DFT results

Compound, Symmetry, Method, Result
CaRu2GaC, Cmcm, DFT-r2SCAN, Re εr at 633 nm wavelength -3.8; imaginary part of the dielectric function at 633 nm 18
PtO2, Pa-3, DFT-r2SCAN, avg. Bader charge (Pt) 1.72 e; avg. Bader charge (O) -0.86 e